{"compound": "adsorbate-free cubic-phase TaN(100) with structural distortion", "system": "surface Ta atom (bonded to 5 N, and to O of the adsorbate; 0.5 Å below the adsorbate-free surface's top heavy atom; one of 4 alike) beside intact adsorbed Ti(OiPr)4, θ = 0.65 nm⁻²", "method": "r2SCAN+rVV10", "remark": "the thin slab distorts; the surface is metastable, as it has a lower form", "minimum Ta–N bond length [Å]": 2.20, "longest Ta-N bond distance [Å]": 2.31, "Ta–O bond length to the adsorbate [Å]": 2.10}
{"compound": "fully NH-covered TiN(111), with NH on the N sites that continue the bulk lattice", "system": "Ta atom (in C8H24N4Ta; bonded to 4 N, and to N of the surface) of the adsorbed product of the step N-H* + Ta(NMe2)5 → N-Ta(NMe2)4* + HNMe2, θ = 1.08 nm⁻²", "method": "r2SCAN+rVV10", "remark": "an idealized termination; the product may have lower forms", "minimum Ta–N bond length [Å]": 2.03, "longest Ta-N bond distance [Å]": 2.14, "Ta–N bond length to the surface [Å]": 1.96, "height z (z = 0 at the top heavy atom of the adsorbate-free surface) [Å]": 2.2}